DFT results

compound & case & method & remark & result \\
\hline
amorphous SiO2 with 4.1 OH/nm² & reaction [CH3O3S]* + MoCl5 → Cl* + [CH3O3S]MoCl4 at a full inhibitor layer of methanesulfonic acid (bound by MeSO3H + OH* → CH3SO3* + H2O; 3.4 per nm²), simulation cell cross-section 1.45 nm² & optB88-vdW//r²SCAN+rVV10 & not checked against measurements; one patch of a glass that a learned potential made; the slab has a lower form & ΔE_rxn (separated reactants → adsorbed products) -0.60 eV; E(separated products) − E(separated reactants) 0.40 eV \\
amorphous InGaZnO4 of low density (4.75 g/cm³) & In atom (bonded to 5 O; 3.87 Å from the defect) at an O vacancy holding one H (charge -1; as H on metal; the missing O was bonded to 1 In, 1 Ga and 1 Zn; nearest metals Zn at 1.6 Å, Ga at 2.0 Å, In at 2.5 Å, Ga at 3.2 Å and Zn at 3.7 Å) & r2SCAN & not checked against measurements; a learned potential made the glass; metals trap two of the electrons, and in HSE06 such forms are almost never as stable as charge +1; without the cell's charged background, about 0.2 eV higher per unit of positive charge; with the core hole its sign may differ & initial-state In 1s core-level binding energy shift relative to the In average in the defect-free film -0.46 eV; In 1s binding energy shift without final-state effects, relative to the same atom in the absence of the defect -0.53 eV \\